DFT results

an O vacancy in amorphous In-Ga-Zn oxide (In:Ga:Zn = 1:4:1) by HISS (remark: a learned potential made the glass; not checked against measurements) => σ(E_m) for long-range migration from the deepest site, over samples, q = +2 0.33 eV
GaP, interstitial H atom, in the lowest-energy configuration along its migration path by HSE06 (remark: not checked against measurements) => V_rel (q = -1, E_F = VBM) 2.3 Å³, trace of the relaxation volume tensor for q = -1, E_F at the CBM 5.4 Å³